Simulation summary

When HgVO3 (P-1) is calculated with DD-RSH-CAM with spin-orbit coupling, the calculated E_g is 3.23 eV.

In experiments on RhBi (B8_1, P63/mmc), the band gap is 0 eV (a metal, no gap). We ran optB86b-vdW on RhBi (P4/nmm, tetragonal) and found that its calculated E_g is 0.00 eV.

When NaCuSe (Pnma, orthorhombic) is calculated with DD-r²SCANH with spin-orbit coupling, the calculated E_g is 3.13 eV.

When NiAl (CsCl structure, Pm-3m) is measured, the band gap is 0 eV (metallic, no gap). We ran r²SCAN on NiAl (Cmcm) and found that its calculated E_g is 0.00 eV.

When PdGaF₇ (P1̄, triclinic) is calculated with an optimally tuned hybrid with spin-orbit coupling, the calculated E_g is 5.04 eV.

We ran an optimally tuned hybrid with spin-orbit coupling on CaMg₂Zr₃N₆ (P3̄m1, trigonal) and found that its calculated E_g is 1.68 eV.

We ran r²SCAN on CaNiSi (P2₁3, cubic) and found that its calculated E_g is 0.00 eV.

When LiAlSiO₄ (I4̄, tetragonal) is calculated with DD-r²SCANH, the calculated E_g is 9.82 eV.